Simulation summary

HfSbSe4 (space group C2/m), neutral Sb-on-Hf antisite, 36-atom cell
functional: r2SCAN+D3(BJ)
mean outward shift of the defect site's first shell of neighbours: 0.057 Å
largest shift of a host atom: 0.074 Å

tetragonal Rb2SiH5F (space group I4mm, no. 107), (100) surface plane, film 8.6 angstroms in thickness
functional: DFT-HSE06
surface energy: 0.19 J/m²

Hf3VAl2C2 (space group P3m1), (11-20) surface, 7.9 Å film
functional: DFT-PBEsol
work function: 3.35 eV

orthorhombic VNiGe (space group Pnma, no. 62), (110) surface plane, film 9.3 angstroms in thickness
functional: DFT-PBEsol
surface energy: 2.29 J/m²

tetragonal InGa2Te4 (space group I-42m, no. 121)
functional: DFT-r2SCAN
density of states within about 0.2 eV of the Fermi level: 0.343 states/eV per atom

tetragonal Zr4FeGa (space group P4/mcc, no. 124)
functional: DFT-PBEsol
formation energy: -0.32 eV per atom

trigonal Be2Zn4SSe5 (space group P3m1, no. 156), S_{Se}^{0} (site 4 of 5), supercell size: 48 atoms, reference: pure elements
functional: PET-MAD-S 1.6 (machine-learned potential)
formation energy: -0.44 eV

shandite Co3Sn2S2
functional: DFT-PBEsol
lattice constant a: 5.290 Å
lattice constant c: 12.98 Å
lab value: a = 5.371 Å (rhombohedral)

hexagonal V2RhC (space group P63/mmc, no. 194), Rh_{V}^{0}, supercell size: 32 atoms, reference: pure elements
functional: DFT-r2SCAN
formation energy: 1.69 eV

SrPb2Te2Se (space group C2)
functional: GLLB-SC
mean electron effective mass: 0.23 electron masses

rhombohedral Sc4AgCu2Zn (space group R-3m, no. 166), Cd_{Cu}, 1 out of 8
functional: DFT-PBEsol
density of states within about 0.4 eV of the Fermi level: 0.891 states/eV per atom

Sc2Mn2Fe3CoC2 (space group Fmmm)
functional: HSE12
theoretical band gap: 0.00 eV

LaO, (110) film, about 10 Å thick, with Er for the outermost La
functional: DFT-PBEsol
work function: 2.33 eV

trigonal Si4GeSn3 (space group P3m1, no. 156), Ge_{Si}^{0} (site 2 of 4), supercell size: 32 atoms, reference: pure elements
functional: SevenNet-0 (machine-learned potential)
formation energy: -0.12 eV

HfAg4 (space group I4/mmm)
functional: PET-MAD-S 1.6 (machine-learned potential)
volume: 18.0 Å³ per atom

GaBNP, two-dimensional (2D) nanosheet
functional: HISS
ionization potential: 6.22 eV

CuPtSb (space group Cmce)
functional: MACE-MPA-0 (machine-learned potential)
bulk modulus: 105 GPa

trigonal Rb2AgRhCl6 (space group P-3m1, no. 164), (11-20) surface plane, film 10.4 angstroms in thickness
functional: DFT (LDA)
electron affinity: 4.63 eV

orthorhombic Cs2HgTe2 (space group Ibam, no. 72)
functional: DFT-r2SCAN
remark: doubtful
mean electron effective mass: 1.36 electron masses

rhombohedral Mg4RhAu2Ag (space group R-3m, no. 166), Cd_{Mg} (next to 3 Ag, 4 Au, 6 Mg and 1 Rh), 1 out of 16
functional: DFT-PBEsol
density of states within about 0.4 eV of the Fermi level: 0.326 states/eV per atom

orthorhombic Ba2Ga3Si (space group Fmmm, no. 69), Al_{Si}, 1 out of 4
functional: DFT-PBEsol
density of states within about 0.4 eV of the Fermi level: 0.563 states/eV per atom

orthorhombic BaCa3Ge2 (space group Pmc21, no. 26), (110) surface plane, film 8.6 angstroms in thickness
functional: DFT-r2SCAN
surface energy: 0.69 J/m²

monoclinic V2MnBr6 (space group C2/m, no. 12)
functional: optB86b-vdW
remark: not the ground state
theoretical band gap: 0.22 eV

rhombohedral Cd2Zn5S7 (space group R3m, no. 160), P_{S} (site 5 of 7), 1 out of 21
functional: DFT-HSE06
theoretical widest gap near the Fermi level: 2.377 eV
theoretical gap between filled and empty levels: 0.000 eV